Simulation summary

Lu₂AuAlSe₅ [P3m1] by rev-vdW-DF2 -> average volume per atom 24 Å3/atom
Sc₃Ga₂AlN₆ [Cm], ε_biax = +1.6% in the (100) plane, all other strains zero by SevenNet-l3i5 (machine-learned potential) -> strain energy 7.531 meV per atom, average in-plane stress (tensile positive) 5.824 GPa
RuPdNi₂Ge₄ [Pm], (001) plane strained biaxially by +0.5% by DFT-LDA -> calculated bandgap 0.0 eV
Ga₃PAs₂ [P3m1], 4 GPa by HSE06@PBE -> calculated minimum direct band gap 1.388 eV
Rb₅PI₂ [P4/mmm] by DFT (PBEsol) -> electron effective mass m* 0.28 m0
rock-salt BaS by WC -> electron effective mass m* 0.40 m0
TiMo3Se8 [Imm2] by r2SCAN+rVV10 -> ΔEf -0.8 eV atom⁻¹
FeRhPtAl [Pmmm] by PET-OMat-S (machine-learned potential) -> min. optical phonon freq. at Γ (imag. as negative) 93.37 cm^-1